Simulation summary

| formula | case | theory | remark | mixing energy relative to isostructural Bi2Se2Te and Sb2Se2Te sheets [meV per atom] |
|---|---|---|---|---|
| Bi4Sb2Se6Te3 | ultrathin sheet | HSE06 | doubtful: it includes the strain energy of another functional's geometry | -4.488 |
| BiSb3Se4Te2 | ultrathin sheet | PBE | - | -0.335 |